ScTiAl6 (P4/mmm) by PBEsol → density of states within about 0.2 eV of the Fermi level 0.368 states/eV per atom
intermetallic YAl₂ (P6/mmm, No. 191), (0001) plane strained biaxially by -1% by PBEsol → density of states within about 0.2 eV of the Fermi level 0.408 states/eV per atom, mean Fermi velocity 5.847 10⁵ m/s, mean in-plane stress, positive in tension -1.677 GPa
Nb1 S3 Se1 W1 (P3m1, No. 156) by SCAN+rVV10 → density of states within about 0.2 eV of the Fermi level 0.468 states/eV per atom
MnAl (Pm-3m), +0.8% biaxial strain in the (110) plane by PBEsol → density of states within about 0.2 eV of the Fermi level 1.062 states/eV per atom, mean Fermi velocity 2.567 10⁵ m/s, spin polarisation near the Fermi level -83.01 %, largest spin moment on one atom 1.842 μB, energy relative to the unstrained cell 1.354 meV/atom, mean in-plane stress, positive in tension 2.161 GPa; vs measured: unstrained MnAl (τ, P4/mmm): ordered moment 1.94 μB (for Mn)
Hg2Cu3 (C2/m) by PBEsol → density of states within about 0.2 eV of the Fermi level 0.299 states/eV per atom, shear modulus (Hill average) 27.63 GPa, Young's modulus (Hill average) 76.92 GPa, Poisson's ratio (Hill average) 0.392, longitudinal speed of sound in a polycrystal 3.442 km/s, transverse speed of sound in a polycrystal 1.451 km/s
intermetallic V₈Pt (I4/mmm, No. 139) by TM → density of states within about 0.2 eV of the Fermi level 1.051 states/eV per atom
SrCo2Sn2 (I4/mmm) by MS2 → density of states within about 0.2 eV of the Fermi level 0.382 states/eV per atom
Nb1 S1 Se3 W1 (P3m1, No. 156) by r2SCAN+D3(BJ) → density of states within about 0.2 eV of the Fermi level 0.501 states/eV per atom
intermetallic HfPtZn₄ (P6/mmm, No. 191) by MS2 → density of states within about 0.2 eV of the Fermi level 0.264 states/eV per atom
Ag4 Ba1 Ge2 Si2 Sr1 (Amm2, No. 38), (001) plane strained biaxially by +1.5% by WC → density of states within about 0.2 eV of the Fermi level 0.342 states/eV per atom
intermetallic AuSn₂ (R3̄m, No. 166), shear strain of +2.25% between the [112̄0] and [0001] directions by optB88-vdW → density of states within about 0.2 eV of the Fermi level 0.533 states/eV per atom, mean Fermi velocity 9.018 10⁵ m/s, energy relative to the unstrained cell -0.006 meV/atom, shear stress 0.120 GPa
niobium oxide (NbO) (Pm3̄m, No. 221), under uniaxial strain of -0.5% in the [111] direction by N12 → density of states within about 0.2 eV of the Fermi level 0.376 states/eV per atom, energy relative to the unstrained cell 0.363 meV/atom, uniaxial stress, positive in tension -1.585 GPa
intermetallic Mg₄LaCd (P4/mmm, No. 123) by PBEsol → density of states within about 0.2 eV of the Fermi level 0.511 states/eV per atom
Ti2Rh (I4/mmm), -3.6% biaxial strain in the (001) plane, other dimensions held by LAK (remark: doubtful: the average over energy may be far from the value at the Fermi level itself, and can even change the other way) → density of states within about 0.2 eV of the Fermi level 0.391 states/eV per atom
GaAlPN (P-4m2) by PBEsol → density of states within about 0.2 eV of the Fermi level 0.094 states/eV per atom, shear modulus (Hill average) 63.45 GPa, Young's modulus (Hill average) 162.2 GPa, elastic constant C11 213.0 GPa, elastic constant C12 61.41 GPa, elastic constant C13 95.30 GPa
Pt2Mo-type VNi₂, (001) plane strained biaxially by -0.8% by optB88-vdW → density of states within about 0.2 eV of the Fermi level 0.848 states/eV per atom, mean Fermi velocity 3.558 10⁵ m/s
intermetallic Mg₂AuAl₃ (R3̄m, No. 166) by HSE06 → density of states within about 0.2 eV of the Fermi level 0.335 states/eV per atom
ruthenium platinum phosphide (RuPtP) (F4̄3m, No. 216) by SOGGA → density of states within about 0.2 eV of the Fermi level 0.331 states/eV per atom, mean Fermi velocity 8.703 10⁵ m/s, shear modulus (Hill average) 104.2 GPa, Young's modulus (Hill average) 277.4 GPa, elastic constant C11 553.9 GPa, elastic constant C12 133.9 GPa
B2 PdAl, (001) plane strained biaxially by +1.2% by r2SCAN+rVV10 → density of states within about 0.2 eV of the Fermi level 0.301 states/eV per atom, mean Fermi velocity 10.94 10⁵ m/s
intermetallic Zr₂CoNi (P2₁/m, No. 11), (001) plane strained biaxially by +0.5% by optB88-vdW → density of states within about 0.2 eV of the Fermi level 0.842 states/eV per atom
HfTiSe2Te2 (P3m1), +2% biaxial strain in the (0001) plane, other dimensions held by r2SCAN+rVV10 → density of states within about 0.2 eV of the Fermi level 0.243 states/eV per atom, energy relative to the unstrained cell 7.524 meV/atom, mean in-plane stress, positive in tension 2.192 GPa
L12 TaIr₃ (Pm3̄m, No. 221), at 2 GPa by vdW-DF-cx → density of states within about 0.2 eV of the Fermi level 0.365 states/eV per atom, mean Fermi velocity 6.169 10⁵ m/s
rock-salt GaP (Fm-3m) by PBEsol → density of states within about 0.2 eV of the Fermi level 0.531 states/eV per atom, mean Fermi velocity 8.355 10⁵ m/s
Hf2Mn3Ga (R-3m), +1% biaxial strain in the (0001) plane, other dimensions held by PBEsol → density of states within about 0.2 eV of the Fermi level 1.009 states/eV per atom, energy relative to the unstrained cell 4.214 meV/atom, mean in-plane stress, positive in tension 4.620 GPa
PtCu2Al (P4/mmm), on the lattice of NiCu2Al by r2SCAN+rVV10 → density of states within about 0.2 eV of the Fermi level 0.352 states/eV per atom, mean Fermi velocity 6.903 10⁵ m/s
intermetallic W₂Co₃Cu (R3̄m, No. 166) by r²SCAN (remark: doubtful: the cells may be in different spin or electronic states, so their differences needn't come from the stated change) → density of states within about 0.2 eV of the Fermi level 0.853 states/eV per atom, shear modulus (Hill average) 104.6 GPa, Young's modulus (Hill average) 275.8 GPa, elastic constant C11 432.0 GPa, elastic constant C12 190.1 GPa, elastic constant C13 162.1 GPa
scandium lithium indium silicide (Sc₃LiIn₃Si₂) (P6̄2m, No. 189) by HSE06 → density of states within about 0.2 eV of the Fermi level 0.353 states/eV per atom
Mg2Y2LuIn (P-3m1), +1.5% biaxial strain in the (0001) plane by r2SCAN+SOC → density of states within about 0.2 eV of the Fermi level 0.731 states/eV per atom, energy relative to the unstrained cell 5.086 meV/atom, mean in-plane stress, positive in tension 1.987 GPa
platinum germanide (PtGe) (P2₁3, No. 198) by WC → density of states within about 0.2 eV of the Fermi level 0.324 states/eV per atom
lithium aluminum hydride (LiAlH₂) (Cmcm, No. 63) by WC → density of states within about 0.2 eV of the Fermi level 0.074 states/eV per atom
zinc phosphide (Zn₇P) (Fm3̄m, No. 225) by PBEsol → density of states within about 0.2 eV of the Fermi level 0.299 states/eV per atom
Li2IrIn (F-43m) by BEEF-vdW → density of states within about 0.2 eV of the Fermi level 0.328 states/eV per atom, mean Fermi velocity 7.619 10⁵ m/s